Computed values

DFT (r2SCAN) run on SnLa2Ca (P4/mmm, No. 123) finished: mean Bader charge (Ca) = 1.14 e, mean Bader charge (La) = 0.48 e, mean Bader charge (Sn) = -2.11 e
DFT (r2SCAN) run on Mg8Au2Al (Imm2) finished: mean Bader charge (Mg) = 1.46 e, mean Bader charge (Au) = -4.05 e, mean Bader charge (Al) = -3.55 e
DFT (r2SCAN) run on AlRh6Cr (P4/mmm, No. 123) finished: mean Bader charge (Cr) = 1.04 e, mean Bader charge (Rh) = -0.51 e, mean Bader charge (Al) = 2.03 e
r2SCAN+rVV10 run on C10H18N4O3 (Cmcm, No. 63) finished: mean Bader charge (C) = 0.23 e, mean Bader charge (H) = 0.25 e, mean Bader charge (O) = -1.28 e, mean Bader charge (N) = -0.76 e
DFT (r2SCAN) run on Hf4GeC2Bi (P-6m2, No. 187) finished: mean Bader charge (Hf) = 1.68 e, mean Bader charge (Ge) = -1.22 e, mean Bader charge (C) = -2.28 e, mean Bader charge (Bi) = -0.92 e
DFT (r2SCAN) run on RhNdGe (Pnma, No. 62) finished: mean Bader charge (Nd) = 1.44 e, mean Bader charge (Rh) = -0.96 e, mean Bader charge (Ge) = -0.48 e
DFT (r2SCAN) run on ZrTiSbAs (P-3m1) finished: mean Bader charge (Zr) = 1.54 e, mean Bader charge (Ti) = 1.38 e, mean Bader charge (Sb) = -1.22 e, mean Bader charge (As) = -1.70 e
r2SCAN+rVV10 run on Y4SbAs2 (Cmcm, No. 63) finished: mean Bader charge (Y) = 1.55 e, mean Bader charge (Sb) = -2.01 e, mean Bader charge (As) = -2.10 e
DFT (r2SCAN) run on Pd9Ge2Bi (P4/mmm, No. 123) finished: mean Bader charge (Pd) = -0.18 e, mean Bader charge (Ge) = 0.48 e, mean Bader charge (Bi) = 0.70 e
r2SCAN+rVV10 run on SrAuBi2 (Cmcm) finished: mean Bader charge (Sr) = 1.44 e, mean Bader charge (Au) = -0.97 e, mean Bader charge (Bi) = -0.23 e
DFT (r2SCAN) run on RhCeSr2O6 (P21/c, No. 14) finished: mean Bader charge (Sr) = 1.62 e, mean Bader charge (Ce) = 2.26 e, mean Bader charge (Rh) = 1.66 e, mean Bader charge (O) = -1.19 e
DFT (r2SCAN) run on WBa3O5Br2 (Cmcm, No. 63) finished: mean Bader charge (Ba) = 1.60 e, mean Bader charge (W) = 2.98 e, mean Bader charge (O) = -1.24 e, mean Bader charge (Br) = -0.79 e
DFT (r2SCAN) run on Cu4Ni7Co (P-3m1, No. 164) finished: mean Bader charge (Co) = 0.14 e, mean Bader charge (Ni) = -0.03 e, mean Bader charge (Cu) = 0.02 e
DFT (r2SCAN) run on TaLaO4 (P21/c, No. 14) finished: mean Bader charge (La) = 2.21 e, mean Bader charge (Ta) = 3.04 e, mean Bader charge (O) = -1.31 e
DFT (r2SCAN) run on AmZrO3 (Pnma) finished: mean Bader charge (Am) = 1.63 e, mean Bader charge (Zr) = 2.57 e, mean Bader charge (O) = -1.40 e
DFT (r2SCAN) run on Zn2Ni9W (P4/mmm, No. 123) finished: mean Bader charge (W) = 0.87 e, mean Bader charge (Ni) = -0.16 e, mean Bader charge (Zn) = 0.31 e
DFT (r2SCAN) run on Rh5Nb2Zr (Pbam, No. 55) finished: mean Bader charge (Zr) = 1.65 e, mean Bader charge (Nb) = 1.32 e, mean Bader charge (Rh) = -0.86 e
r2SCAN+rVV10 run on Cd4KAsP2 (R-3m, No. 166) finished: mean Bader charge (K) = 0.78 e, mean Bader charge (Cd) = 0.56 e, mean Bader charge (As) = -0.99 e, mean Bader charge (P) = -1.02 e
DFT (r2SCAN) run on Au2CaSr2 (P4/mbm, No. 127) finished: mean Bader charge (Sr) = 1.29 e, mean Bader charge (Ca) = 0.82 e, mean Bader charge (Au) = -1.70 e
r2SCAN+rVV10 run on C4H8O2S2 (P21/c, No. 14) finished: mean Bader charge (C) = -0.16 e, mean Bader charge (H) = 0.10 e, mean Bader charge (O) = -1.34 e, mean Bader charge (S) = 1.26 e
DFT (r2SCAN) run on Fe3Dy2Si5 (P4/mnc, No. 128) finished: mean Bader charge (Dy) = 1.50 e, mean Bader charge (Fe) = -0.41 e, mean Bader charge (Si) = -0.36 e
DFT (r2SCAN) run on La2NiZn3Ga4 (P-4m2) finished: mean Bader charge (La) = 1.49 e, mean Bader charge (Ni) = -0.55 e, mean Bader charge (Zn) = -0.32 e, mean Bader charge (Ga) = -0.36 e
DFT (r2SCAN) run on Ga2ZnS4 (P-42m, No. 111) finished: mean Bader charge (Zn) = 0.96 e, mean Bader charge (Ga) = 1.32 e, mean Bader charge (S) = -0.90 e
DFT (r2SCAN) run on Ti5S2 (C2/c, No. 15) finished: mean Bader charge (Ti) = 0.75 e, mean Bader charge (S) = -1.88 e
DFT (r2SCAN) run on MnAmSe3 (Cmcm) finished: mean Bader charge (Mn) = 1.18 e, mean Bader charge (Am) = 1.58 e, mean Bader charge (Se) = -0.92 e
DFT (r2SCAN) run on CuYEuSeS2 (Cmcm, No. 63) finished: mean Bader charge (Eu) = 1.51 e, mean Bader charge (Y) = 1.97 e, mean Bader charge (Cu) = 0.33 e, mean Bader charge (Se) = -1.20 e, mean Bader charge (S) = -1.30 e
DFT (r2SCAN) run on L12 Mn3Ge finished: mean Bader charge (Mn) = 0.28 e, mean Bader charge (Ge) = -0.84 e
DFT (r2SCAN) run on Ir7NiFe4 (P-3m1, No. 164) finished: mean Bader charge (Fe) = 0.60 e, mean Bader charge (Ni) = 0.31 e, mean Bader charge (Ir) = -0.39 e
DFT (r2SCAN) run on TaFeCoPt (Pmmm) finished: mean Bader charge (Ta) = 1.39 e, mean Bader charge (Fe) = 0.17 e, mean Bader charge (Co) = -0.23 e, mean Bader charge (Pt) = -1.33 e
DFT (r2SCAN) run on IrRb4F10 (I4/m, No. 87) finished: mean Bader charge (Rb) = 0.92 e, mean Bader charge (Ir) = 2.57 e, mean Bader charge (F) = -0.62 e
DFT (r2SCAN) run on PdNi8Ca3 (R-3m, No. 166) finished: mean Bader charge (Ca) = 1.31 e, mean Bader charge (Ni) = -0.37 e, mean Bader charge (Pd) = -0.98 e
DFT (r2SCAN) run on Cd2Sb2O7 (Fd-3m) finished: mean Bader charge (Cd) = 1.35 e, mean Bader charge (Sb) = 3.15 e, mean Bader charge (O) = -1.29 e